Relaxed structures from a DFT study of a Si vacancy near the interface of Hf0.5Zr0.5O2/SiO2 on Si(001)

They can include metastable forms and reference structures, such as a clean host or a free molecule. Learned potentials proposed many of the starting structures, and made any amorphous part.

A periodic cell (H4Hf17O130Si121Zr16, charge +1, net moment 1 μB), relaxed in r2SCAN:
288
Lattice="10.8885 0 0 0 10.8885 0 1.0861 -0.355 38.0228" pbc="T T T"
O 2.866 2.667 0.155
O 8.333 8.047 0.223
Si 4.039 3.798 0.292
Si 9.468 9.212 0.274
Si 1.596 1.675 0.408
Si 2.014 6.994 0.376
Si 4.119 9.332 0.436
Si 7.209 6.908 0.502
Si 7.516 1.74 0.565
Si 9.188 3.515 0.611
Si 2.828 -0.009 1.622
Si 0.25 8.083 1.55
Si 5.678 2.713 1.659
Si 3.028 5.399 1.725
Si 8.482 10.846 1.72
Si 8.311 5.314 1.809
Si 5.641 8.127 1.759
Si 0.106 2.693 1.859
Si 4.279 1.308 2.987
Si 9.793 6.722 3.006
Si 1.538 9.46 3.01
Si 1.566 4.085 3.077
Si 4.346 6.731 3.139
Si 7.042 9.502 3.061
Si 9.789 1.223 3.202
Si 6.933 4.022 3.173
Si 2.933 2.665 4.387
Si 2.915 8.112 4.403
Si 8.411 8.09 4.381
Si 5.632 10.837 4.4
Si 8.351 2.619 4.462
Si 0.216 5.409 4.453
Si 5.649 5.388 4.543
Si 0.258 10.759 4.505
Si 1.61 1.294 5.798
Si 6.992 1.262 5.814
Si 4.261 4 5.816
Si 9.731 4.012 5.791
Si 1.573 6.759 5.802
Si 7.063 6.754 5.815
Si 9.743 9.414 5.814
Si 4.292 9.46 5.783
Si 0.206 2.638 7.142
Si 2.951 -0.065 7.174
Si 5.645 2.643 7.153
Si 2.92 5.386 7.154
Si 8.391 5.37 7.186
Si 5.666 8.098 7.158
Si 11.092 8.069 7.185
Si 8.364 10.768 7.16
Si 4.327 1.288 8.537
Si 9.721 1.264 8.5
Si 1.558 4.026 8.493
Si 7.002 3.994 8.52
Si 4.305 6.721 8.523
Si 1.572 9.438 8.516
Si 9.739 6.724 8.574
Si 7.038 9.402 8.566
Si 2.938 2.682 9.829
Si 5.709 -0.073 9.882
Si 8.357 2.622 9.869
Si 5.647 5.344 9.9
Si 11.112 5.361 9.893
Si 2.961 8.102 9.88
Si 11.052 10.757 9.856
Si 8.359 8.02 9.998
Si 1.586 1.258 11.079
Si 9.726 3.981 11.2
Si 1.576 6.759 11.238
Si 4.365 9.457 11.226
Si 7.03 1.275 11.3
Si 4.284 4.006 11.273
Si 9.695 9.455 11.332
Si 6.988 6.589 11.382
Si 2.988 0.006 12.447
Si 11.093 2.53 12.422
Si 5.59 2.579 12.587
Si 2.902 5.389 12.611
Si 11.119 8.103 12.633
Si 8.458 5.251 12.735
Si 5.704 8.105 12.658
Si 8.338 -0.071 12.757
Si 1.48 3.942 13.744
Si 1.623 9.591 13.787
Si 4.276 1.26 13.994
Si 9.76 1.356 13.992
O 7.951 4.175 13.951
Si 9.793 6.727 14.004
Si 4.109 6.943 13.972
Si 7.001 9.419 14.184
Si 8.922 3.316 15.017
Si 2.632 2.497 15.135
Si 10.764 4.916 15.105
Si 0.535 0.199 15.227
Si 3.227 8.795 15.291
Si 5.108 10.348 15.3
Si 8.258 7.784 15.461
Si 5.546 6.171 15.566
O 1.584 1.366 15.688
O 7.053 6.641 15.72
O 8.075 2.81 16.323
H 0.618 5.328 16.302
O 3.053 3.36 16.453
O 11.168 10.248 16.612
H 5.394 -0.13 16.704
O 2.453 8.644 16.747
O 4.981 5.565 16.905
O 8.838 8.063 16.97
Si 1.246 9.372 17.601
Si 7.847 2.898 17.942
Si 2.575 3.377 18.01
O 6.43 3.692 18.028
O 10.006 5.937 18.006
O 1.064 3.981 18.146
Si 9.736 7.519 18.232
Si 5.243 4.736 18.296
O 11.172 8.258 18.253
O 9.254 3.519 18.49
O 2.678 1.877 18.561
O 3.775 4.22 18.733
Si 10.514 4.55 18.703
O 1.943 10.262 18.747
O 7.507 1.546 18.756
O 5.85 5.729 19.398
Si 2.061 0.776 19.565
O 8.941 7.779 19.637
O 0.569 1.316 19.912
O 6.643 10.19 19.912
Si 7.507 0.678 20.148
O 10.742 4.852 20.251
O 9.095 0.376 20.387
O 2.941 0.629 20.898
Si 6.389 5.316 20.887
Si 10.357 1.107 21.057
O 7.843 4.657 21.051
Si 9.202 8.091 21.224
Hf 6.022 8.928 21.291
O 7.023 1.362 21.529
O 5.321 4.239 21.497
O 10.431 9.02 21.475
O 6.404 6.792 21.567
O 3.303 5.833 21.688
O 10.037 2.505 21.878
Zr 9.722 4.555 21.873
O 4.186 8.318 21.918
O 7.884 8.734 22.034
O 9.335 6.709 22.112
O 2.873 3.217 22.184
Si 3.913 4.436 22.239
O 1.585 7.752 22.151
O 10.953 0.337 22.356
Si 3.054 7.258 22.397
O 5.42 10.38 22.55
Hf 3.162 1.116 22.81
Zr 0.695 9.283 23.109
O 11.321 4.881 23.172
O 2.575 10.04 23.285
Zr 7.606 6.763 23.409
Hf 6.601 0.973 23.476
O 4.912 2.034 23.576
O 1.583 1.88 23.727
O 6.485 5.112 23.837
O 3.851 4.666 23.892
Hf 10.435 1.603 23.977
O 8.417 2.061 23.961
O 8.877 4.962 23.961
O 3.368 7.27 24.067
O 5.898 7.711 24.132
Zr 4.459 9.288 24.14
Hf 1.858 3.89 24.206
O 11.508 7.892 24.686
O 10.64 -0.198 24.779
Zr 10.456 6.091 24.795
O 8.773 7.553 24.858
O 6.282 10.262 24.85
Hf 5.052 6.003 25.023
O 3.728 0.4 25.066
Zr 7.523 3.695 25.057
O 11.001 3.142 25.285
O 6.601 1.762 25.528
O 1.421 5.535 25.505
Zr 4.564 2.271 25.769
O 2.713 3.064 25.927
O 5.599 4.098 25.95
Hf 2.176 7.382 26.049
O 3.731 8.836 26.055
O 6.745 6.315 26.349
O 3.791 6.113 26.555
O 8.645 9.797 26.578
O 9.808 6.041 26.67
Zr 6.843 -0.199 26.757
Hf 10.548 10.488 26.828
O 1.476 0.836 26.896
Hf 8.32 7.638 26.86
O 1.282 9.165 26.914
O 8.011 3.79 26.959
Zr 3.04 10.525 26.957
O 9.947 1.517 27.085
Hf 0.933 2.772 27.191
O 4.742 0.913 27.368
O 6.525 8.848 27.596
Zr 6.511 4.965 27.941
O 1.907 6.919 28.09
O 9.964 7.96 28.123
O 7.299 1.174 28.202
O 10.401 3.959 28.258
Hf 8.891 2.539 28.448
O 2.254 3.798 28.371
O 4.918 3.672 28.458
Zr 3.361 5.512 28.545
O 8.033 6.211 28.613
Hf 9.964 5.891 28.834
O 5.222 6.437 28.902
O 2.789 9.744 28.935
O 10.628 10.374 28.917
Zr 0.835 8.546 29.05
Zr 5.626 1.905 29.254
O 0.914 1.903 29.412
Hf 5.784 8.371 29.442
O 7.304 3.493 29.464
O 5.427 10.504 29.708
O 3.737 1.525 29.931
O 11.093 6.95 30.198
O 9.256 1.897 30.338
Hf 2.362 2.982 30.261
O 2.924 5.115 30.436
O 7.384 8.218 30.441
Hf 3.625 10.388 30.584
Zr 10.895 0.517 30.657
O 9.552 4.696 30.808
O 4.43 8.498 30.959
O 0.911 9.385 30.97
O 5.848 2.528 31.317
Zr 7.926 3.266 31.484
O 1.984 0.883 31.666
O 1.055 3.706 31.71
Si 10.583 4.524 32.032
Si 7.716 8.43 32.007
O 3.504 3.378 32.139
O 7.085 4.972 32.155
Hf 11.17 7.883 32.222
O 2.404 7.234 32.33
O 9.18 7.876 32.274
O 9.89 0.132 32.373
O 7.469 9.982 32.363
Zr 2.524 5.195 32.543
Si 4.837 2.612 32.595
O 7.803 1.727 32.725
O 11.228 5.834 32.71
O 6.516 7.625 32.847
O 3.219 9.853 32.764
Si 8.409 0.263 33.003
O 4.281 1.126 32.973
O 4.742 5.972 33.033
Hf 4.066 7.974 33.028
Si 2.764 0.491 33.062
O 9.778 3.602 33.142
Si 6.389 5.973 33.18
O 5.438 3.329 33.935
O 11.199 8.718 34.025
O 1.934 0.784 34.381
O 2.446 5.21 34.505
O 8.256 0.059 34.622
O 7.193 5.849 34.596
Si 9.994 3.435 34.802
O 3.424 7.631 34.895
O 11.518 2.882 35.156
O 8.806 2.498 35.336
O 9.266 7.457 35.343
O 3.492 2.536 35.422
O 9.645 4.904 35.368
Si 1.962 1.948 35.52
Si 5.118 2.794 35.458
Si 2.458 6.466 35.525
Si 10.762 8.13 35.453
Si 7.819 1.237 35.636
O 6.208 1.571 35.602
Si 8.493 6.05 35.56
O 11.838 6.982 35.828
O 5.443 3.783 36.719
O 10.806 9.202 36.709
O 1.871 1.243 36.983
O 2.887 5.872 36.981
O 8.163 0.762 37.135
O 7.874 5.961 37.063
H 10.763 3.59 37.309
H 5.864 9.551 37.256
O 4.123 7.843 37.986

A periodic cell (H4Hf17O130Si121Zr16), relaxed in r2SCAN:
288
Lattice="10.8885 0 0 0 10.8885 0 1.0861 -0.355 38.0228" pbc="T T T"
O 2.832 2.679 0.168
O 8.294 8.066 0.226
Si 4.01 3.804 0.316
Si 9.439 9.22 0.29
Si 1.562 1.688 0.428
Si 1.979 7.005 0.395
Si 7.174 6.924 0.516
Si 4.076 9.35 0.476
Si 7.48 1.751 0.591
Si 9.145 3.532 0.645
Si 0.21 8.09 1.581
Si 2.784 0.007 1.662
Si 5.642 2.72 1.694
Si 2.989 5.409 1.749
Si 8.446 10.854 1.742
Si 8.261 5.335 1.841
Si 5.603 8.136 1.784
Si 0.068 2.704 1.881
Si 4.232 1.325 3.03
Si 9.745 6.738 3.045
Si 1.492 9.474 3.049
Si 1.522 4.098 3.108
Si 7.001 9.517 3.09
Si 9.746 1.235 3.23
Si 6.887 4.044 3.213
Si 4.303 6.745 3.17
Si 5.59 -0.037 4.437
Si 2.882 2.682 4.433
Si 2.873 8.125 4.442
Si 8.361 8.108 4.424
Si 8.319 2.643 4.496
Si 0.168 5.419 4.491
Si 0.21 10.776 4.548
Si 5.588 5.4 4.592
Si 6.936 1.308 5.838
Si 1.519 6.774 5.838
Si 4.25 9.473 5.828
Si 1.564 1.309 5.853
Si 4.183 4.026 5.879
Si 9.705 4.015 5.854
Si 7.014 6.764 5.86
Si 9.686 9.439 5.861
Si 8.315 -0.053 7.182
Si 2.909 -0.05 7.224
Si 5.581 2.67 7.2
Si 11.085 2.659 7.238
Si 2.827 5.404 7.234
Si 8.338 5.366 7.228
Si 5.616 8.105 7.21
Si 11.037 8.077 7.222
Si 1.523 9.443 8.548
Si 4.266 1.322 8.598
Si 9.671 1.302 8.567
Si 6.928 4.018 8.581
Si 4.233 6.728 8.579
Si 9.696 6.708 8.606
Si 6.985 9.477 8.561
Si 1.516 4.047 8.662
Si 5.635 -0.056 9.92
Si 8.275 2.649 9.938
Si 2.883 8.101 9.936
Si 8.327 8.092 9.921
Si 11.019 10.77 9.886
Si 2.986 2.732 10
Si 5.566 5.362 9.978
Si 10.972 5.354 10.056
Si 1.504 1.313 11.114
Si 7.002 1.232 11.337
Si 1.561 6.707 11.321
Si 6.867 6.822 11.267
Si 9.709 9.378 11.316
Si 4.264 9.501 11.255
Si 9.454 4.048 11.416
Si 4.416 3.99 11.549
Si 2.927 0.074 12.469
Si 10.943 2.539 12.452
Si 11.108 8.062 12.699
Si 5.568 8.17 12.699
Si 8.324 10.696 12.674
Si 2.887 5.397 12.771
Si 8.084 5.616 12.834
Si 5.975 2.591 12.959
Si 1.289 3.956 13.799
Si 1.635 9.576 13.818
Si 9.7 1.176 13.952
Si 4.271 1.305 14.002
O 6.931 5.239 14.047
Si 9.662 6.8 14.111
Si 4.175 6.89 14.154
Si 6.947 9.482 14.189
Si 8.283 2.883 14.7
Si 10.148 4.619 14.826
Si 2.54 2.497 15.084
Si 0.515 0.156 15.233
Si 6.004 5.932 15.239
Si 3.241 8.757 15.306
Si 5.043 10.387 15.321
Si 8.22 7.971 15.589
O 1.539 1.348 15.689
O 6.971 6.995 16.002
O 7.869 2.605 16.275
H 10.344 4.427 16.27
O 3.043 3.363 16.358
O 5.544 4.988 16.481
O 11.163 10.232 16.633
H 5.352 -0.092 16.722
O 2.459 8.63 16.773
O 8.947 8.273 17.034
Si 1.297 9.417 17.613
Si 7.885 2.766 17.897
Si 2.626 3.52 17.908
O 1.12 4.138 18.028
O 10.07 6.053 17.972
Si 5.431 4.638 18.06
O 6.454 3.413 18.293
O 9.271 3.556 18.285
Si 9.808 7.626 18.258
O 11.245 8.36 18.391
O 3.871 4.414 18.475
O 2.727 2.077 18.61
Si 10.521 4.598 18.555
O 7.781 1.384 18.724
O 2.045 10.4 18.652
O 6.006 5.703 19.158
Si 2.114 0.891 19.503
O 8.993 7.812 19.67
O 0.592 1.354 19.858
O 6.728 10.136 19.902
Si 7.619 0.603 20.143
O 10.699 4.769 20.144
O 9.181 0.275 20.501
Si 6.413 5.304 20.696
O 2.98 0.678 20.843
Si 10.445 1.091 21.049
O 7.857 4.654 21.009
Hf 6.041 8.88 21.243
O 5.307 4.277 21.342
Si 9.218 8.084 21.254
O 6.399 6.76 21.434
O 7.077 1.331 21.487
O 10.397 9.043 21.598
O 3.28 5.839 21.651
Zr 9.741 4.534 21.793
O 10.072 2.476 21.876
O 4.199 8.309 21.904
O 2.894 3.224 22.126
O 9.373 6.675 22.096
O 1.594 7.772 22.139
O 7.871 8.668 22.054
Si 3.934 4.446 22.155
O 11.144 0.371 22.326
Si 3.058 7.259 22.375
O 5.468 10.345 22.516
Hf 3.173 1.128 22.75
O 11.334 4.865 23.125
Zr 0.741 9.305 23.128
Zr 7.598 6.695 23.326
O 2.642 10.049 23.265
Hf 6.627 0.948 23.424
O 4.93 2.003 23.525
O 1.643 1.91 23.739
O 3.889 4.658 23.823
O 6.485 5.063 23.813
Hf 10.481 1.625 23.937
O 8.447 2.027 23.948
O 8.886 4.92 23.923
O 3.371 7.259 24.047
O 5.906 7.662 24.071
Zr 4.491 9.274 24.105
Hf 1.894 3.913 24.166
Zr 10.455 6.083 24.736
O 11.506 7.897 24.685
O 10.673 -0.178 24.75
O 8.746 7.503 24.801
O 6.301 10.241 24.825
Zr 7.543 3.667 25.029
Hf 5.061 5.981 24.995
O 3.754 0.395 25.08
O 11.019 3.146 25.26
O 6.61 1.746 25.491
O 1.424 5.54 25.462
Zr 4.571 2.255 25.731
O 2.737 3.091 25.907
O 5.614 4.084 25.941
Hf 2.184 7.377 26.028
O 3.744 8.826 26.03
O 6.735 6.323 26.336
O 3.792 6.094 26.53
O 8.673 9.788 26.532
O 9.816 6.042 26.625
Zr 6.877 -0.194 26.721
Hf 8.334 7.624 26.807
Hf 10.572 10.495 26.802
O 1.502 0.843 26.887
O 8.02 3.785 26.939
O 1.303 9.173 26.898
Zr 3.067 10.521 26.938
O 9.967 1.521 27.073
Hf 0.953 2.78 27.159
O 4.754 0.937 27.364
O 6.543 8.869 27.581
Zr 6.52 4.966 27.915
O 1.912 6.916 28.069
O 9.982 7.957 28.086
O 7.312 1.179 28.179
O 10.415 3.965 28.234
Hf 8.906 2.544 28.431
O 2.263 3.799 28.359
O 4.926 3.698 28.47
Zr 3.377 5.513 28.53
O 8.049 6.21 28.581
Hf 9.98 5.9 28.799
O 5.23 6.456 28.883
O 2.806 9.74 28.928
O 10.638 10.376 28.896
Zr 0.843 8.55 29.032
Zr 5.634 1.91 29.237
O 0.918 1.908 29.412
O 7.314 3.493 29.45
Hf 5.793 8.386 29.423
O 5.436 10.519 29.703
O 3.744 1.535 29.924
O 11.092 6.959 30.181
O 9.259 1.894 30.323
Hf 2.366 2.991 30.251
O 2.92 5.127 30.423
O 7.389 8.228 30.431
Zr 10.899 0.52 30.643
Hf 3.632 10.398 30.577
O 9.56 4.693 30.798
O 4.447 8.512 30.956
O 0.912 9.391 30.957
O 5.853 2.537 31.314
Zr 7.931 3.272 31.469
O 1.987 0.889 31.66
O 1.062 3.712 31.708
Si 10.588 4.529 32.025
Si 7.72 8.436 31.998
O 3.512 3.392 32.129
O 7.09 4.975 32.154
Hf 11.172 7.894 32.216
O 2.408 7.246 32.322
O 9.184 7.88 32.261
O 9.897 0.14 32.368
O 7.479 9.988 32.364
Zr 2.529 5.204 32.536
Si 4.842 2.624 32.593
O 7.813 1.735 32.714
O 11.233 5.844 32.696
O 6.524 7.63 32.841
O 3.223 9.863 32.761
Si 8.418 0.272 33.002
O 4.281 1.139 32.971
O 4.746 5.982 33.024
Hf 4.07 7.984 33.022
Si 2.765 0.502 33.059
O 9.785 3.615 33.143
Si 6.393 5.979 33.176
O 5.43 3.34 33.94
O 11.186 8.725 34.022
O 1.932 0.795 34.378
O 2.451 5.226 34.499
O 8.258 0.075 34.623
O 7.188 5.856 34.596
Si 9.992 3.447 34.804
O 3.426 7.641 34.889
O 11.514 2.892 35.163
O 8.8 2.511 35.331
O 9.257 7.465 35.344
O 3.485 2.541 35.427
O 9.638 4.915 35.371
Si 1.956 1.953 35.527
Si 5.111 2.802 35.466
Si 2.458 6.48 35.526
Si 10.753 8.139 35.455
Si 7.816 1.25 35.641
O 6.204 1.581 35.596
Si 8.484 6.059 35.569
O 11.835 6.992 35.815
O 5.427 3.78 36.738
O 10.793 9.201 36.72
O 1.856 1.249 36.988
O 2.875 5.892 36.987
O 8.151 0.787 37.144
O 7.858 5.972 37.068
H 10.708 3.603 37.335
H 5.817 9.577 37.295
O 4.078 7.866 38.012

A periodic cell (H4Hf17O130Si121Zr16, charge -1, net moment 1 μB), relaxed in r2SCAN:
288
Lattice="10.8885 0 0 0 10.8885 0 1.0861 -0.355 38.0228" pbc="T T T"
O 2.878 2.66 0.14
O 8.348 8.037 0.207
Si 4.051 3.791 0.313
Si 9.479 9.206 0.294
Si 1.61 1.671 0.431
Si 2.026 6.995 0.399
Si 7.222 6.906 0.526
Si 4.13 9.327 0.469
Si 7.524 1.735 0.592
Si 9.197 3.51 0.639
Si 0.261 8.082 1.576
Si 2.839 -0.013 1.653
Si 5.688 2.708 1.685
Si 3.038 5.395 1.744
Si 8.491 10.838 1.743
Si 8.321 5.312 1.837
Si 5.655 8.122 1.787
Si 0.121 2.69 1.882
Si 4.29 1.306 3.022
Si 9.807 6.72 3.038
Si 1.548 9.457 3.045
Si 1.581 4.082 3.107
Si 7.056 9.497 3.094
Si 9.8 1.217 3.227
Si 6.944 4.017 3.205
Si 4.358 6.723 3.168
Si 2.948 2.665 4.425
Si 2.929 8.107 4.438
Si 8.425 8.086 4.419
Si 5.649 10.835 4.436
Si 8.366 2.614 4.497
Si 0.236 5.411 4.487
Si 0.267 10.758 4.541
Si 5.658 5.381 4.579
Si 1.622 1.295 5.835
Si 9.752 4.011 5.824
Si 1.591 6.758 5.849
Si 4.308 9.455 5.819
Si 7.007 1.259 5.857
Si 4.272 3.997 5.865
Si 7.077 6.745 5.851
Si 9.754 9.411 5.856
Si 2.97 -0.063 7.206
Si 0.228 2.647 7.187
Si 5.664 2.643 7.203
Si 2.935 5.384 7.216
Si 8.409 5.362 7.222
Si 0.215 8.068 7.233
Si 5.685 8.093 7.197
Si 8.377 10.76 7.211
Si 9.732 1.278 8.537
Si 4.336 1.286 8.58
Si 1.568 4.029 8.568
Si 7.032 3.99 8.573
Si 4.343 6.713 8.578
Si 9.745 6.719 8.621
Si 1.59 9.446 8.55
Si 7.043 9.392 8.62
Si 5.726 -0.064 9.928
Si 8.364 2.6 9.937
Si 2.986 2.706 9.896
Si 2.98 8.103 9.906
Si 11.073 10.783 9.884
Si 5.692 5.333 9.969
Si 11.093 5.357 9.969
Si 8.355 7.992 10.057
Si 1.614 1.275 11.119
Si 9.696 3.978 11.302
Si 1.606 6.756 11.262
Si 4.388 9.444 11.254
Si 9.703 9.469 11.327
Si 6.984 1.307 11.374
Si 4.401 3.945 11.354
Si 7.039 6.531 11.507
Si 3.031 0.035 12.475
Si 11.122 2.563 12.475
Si 3.014 5.412 12.587
Si 11.134 8.137 12.614
Si 5.706 8.085 12.695
Si 8.331 -0.081 12.76
Si 5.888 2.804 12.831
Si 8.385 5.06 12.983
Si 1.584 3.992 13.729
Si 1.592 9.658 13.776
Si 4.378 1.328 13.927
Si 9.8 6.759 13.943
Si 9.715 1.4 13.99
Si 4.148 6.934 14.041
Si 6.996 9.404 14.211
Si 8.759 3.366 14.953
Si 2.708 2.497 15.086
Si 11.104 5.242 15.103
Si 0.523 0.272 15.214
Si 3.214 8.822 15.22
Si 5.084 10.375 15.258
Si 8.277 7.752 15.442
O 1.619 1.402 15.659
O 9.991 4.161 15.733
O 7.19 6.513 15.72
Si 5.562 6.697 15.835
O 7.835 2.827 16.226
H 1.048 5.837 16.176
O 3.119 3.344 16.433
O 11.179 10.317 16.615
H 5.358 -0.127 16.675
O 2.459 8.675 16.717
O 5.009 5.631 16.915
O 8.858 8.107 16.958
Si 1.263 9.402 17.553
Si 7.734 2.899 17.849
Si 2.56 3.405 17.944
O 10.039 5.961 17.941
O 1.017 3.951 18.02
O 6.325 3.655 18.118
Si 9.766 7.539 18.176
O 11.188 8.3 18.248
Si 5.185 4.78 18.256
O 9.147 3.53 18.395
Si 10.454 4.509 18.54
O 2.673 1.927 18.573
O 7.491 1.527 18.701
O 3.7 4.296 18.715
O 1.954 10.28 18.735
O 5.811 5.734 19.411
Si 2.054 0.798 19.522
O 8.977 7.75 19.618
O 11.448 1.327 19.899
O 6.647 10.183 19.901
Si 7.494 0.691 20.095
O 10.678 4.751 20.129
O 9.077 0.388 20.389
O 2.922 0.647 20.879
Si 6.364 5.295 20.865
Si 10.352 1.11 21.035
O 7.828 4.666 21.083
Si 9.214 8.071 21.191
Hf 6.026 8.899 21.241
O 6.998 1.37 21.49
O 5.313 4.215 21.508
O 10.417 9.023 21.486
O 6.374 6.765 21.578
O 3.3 5.83 21.691
Zr 9.742 4.558 21.783
O 10.033 2.497 21.886
O 4.188 8.316 21.937
O 7.878 8.692 21.997
O 9.362 6.697 22.103
O 1.583 7.75 22.149
O 2.848 3.226 22.188
Si 3.905 4.43 22.233
O 10.962 0.34 22.337
Si 3.051 7.254 22.395
O 5.454 10.344 22.525
Hf 3.135 1.115 22.773
O 11.315 4.876 23.144
Zr 0.692 9.289 23.094
O 2.58 10.042 23.274
Hf 6.595 0.97 23.424
Zr 7.602 6.722 23.365
O 4.894 2.01 23.546
O 1.576 1.877 23.726
Hf 10.426 1.609 23.944
O 3.849 4.652 23.892
O 6.475 5.087 23.851
O 8.405 2.043 23.951
O 8.87 4.948 23.958
O 3.361 7.259 24.066
O 5.9 7.686 24.136
Zr 4.473 9.272 24.112
Hf 1.847 3.889 24.185
O 11.496 7.897 24.676
O 10.636 -0.191 24.766
Zr 10.444 6.09 24.759
O 8.751 7.539 24.834
O 6.277 10.26 24.833
Zr 7.525 3.685 25.047
Hf 5.05 5.994 25.024
O 3.723 0.392 25.072
O 10.99 3.14 25.273
O 6.587 1.759 25.505
O 1.408 5.537 25.482
Zr 4.554 2.264 25.731
O 2.704 3.065 25.918
O 5.595 4.09 25.97
Hf 2.166 7.381 26.032
O 3.726 8.83 26.039
O 6.731 6.321 26.363
O 9.803 6.048 26.649
O 3.777 6.107 26.551
O 8.646 9.797 26.559
Zr 6.847 -0.188 26.728
Hf 8.318 7.634 26.832
Hf 10.551 10.489 26.809
O 1.476 0.835 26.896
O 1.283 9.168 26.904
Zr 3.047 10.524 26.938
O 8.007 3.789 26.956
O 9.946 1.516 27.084
Hf 0.933 2.773 27.172
O 4.735 0.934 27.361
O 6.518 8.87 27.587
Zr 6.509 4.966 27.941
O 1.893 6.917 28.078
O 9.963 7.966 28.106
O 7.293 1.182 28.188
O 10.401 3.962 28.246
Hf 8.89 2.543 28.441
O 2.249 3.804 28.363
O 4.911 3.7 28.496
Zr 3.36 5.518 28.54
O 8.038 6.209 28.608
Hf 9.969 5.899 28.812
O 5.217 6.456 28.898
O 2.794 9.74 28.929
O 10.629 10.377 28.909
Zr 0.833 8.55 29.04
Zr 5.622 1.91 29.248
O 0.915 1.908 29.416
Hf 5.782 8.386 29.432
O 7.306 3.494 29.463
O 5.423 10.519 29.71
O 3.732 1.53 29.928
O 11.087 6.957 30.188
O 9.255 1.893 30.33
Hf 2.364 2.994 30.253
O 2.909 5.127 30.432
O 7.381 8.231 30.434
Zr 10.897 0.519 30.65
Hf 3.617 10.393 30.582
O 9.56 4.689 30.807
O 4.434 8.509 30.958
O 0.917 9.387 30.964
O 5.852 2.527 31.318
Zr 7.93 3.267 31.482
O 1.984 0.882 31.667
O 1.062 3.703 31.715
Si 10.589 4.522 32.033
Si 7.72 8.433 32.001
O 3.516 3.389 32.13
O 7.091 4.973 32.157
Hf 11.175 7.888 32.224
O 2.409 7.237 32.328
O 9.185 7.879 32.258
O 9.895 0.133 32.37
O 7.477 9.985 32.366
Zr 2.53 5.197 32.548
Si 4.843 2.616 32.598
O 7.811 1.727 32.718
O 11.235 5.837 32.702
O 6.526 7.626 32.844
O 3.22 9.855 32.765
Si 8.417 0.266 33.008
O 4.28 1.13 32.967
O 4.751 5.977 33.031
Hf 4.07 7.978 33.031
Si 2.764 0.494 33.065
O 9.787 3.605 33.147
Si 6.398 5.975 33.186
O 5.441 3.328 33.939
O 11.192 8.72 34.023
O 1.937 0.786 34.385
O 2.461 5.219 34.505
O 8.265 0.064 34.625
O 7.199 5.853 34.6
Si 10.003 3.437 34.812
O 3.429 7.636 34.89
O 11.528 2.882 35.156
O 8.81 2.499 35.328
O 9.268 7.458 35.336
O 3.498 2.535 35.413
O 9.65 4.908 35.367
Si 1.971 1.945 35.536
Si 5.126 2.793 35.471
Si 2.467 6.472 35.537
Si 10.763 8.134 35.461
O 6.217 1.568 35.594
Si 8.498 6.053 35.577
Si 7.828 1.238 35.651
O 11.841 6.979 35.807
O 5.454 3.779 36.727
O 10.817 9.196 36.715
O 1.885 1.239 36.991
O 2.894 5.885 36.988
O 8.177 0.77 37.144
O 7.881 5.962 37.074
H 10.753 3.573 37.323
H 5.873 9.548 37.285
O 4.138 7.84 37.992
